First-principles data

compound  space group  theory  result
Cu4Zn5Si  C2/m  r2SCAN  E_f 0.0 eV per atom
Cu2NbGe  P4/mmm  r2SCAN  average volume per atom 14 Å³ per atom
La2CuSi  Amm2  r2SCAN  absorptive part ε2 of the interband dielectric function averaged from 800 to 2500 nm 34
Pd3PtBi4  Cm  r2SCAN  interband contribution to ε2 at 3 eV 14; interband contribution to ε2 at 5 eV 7.9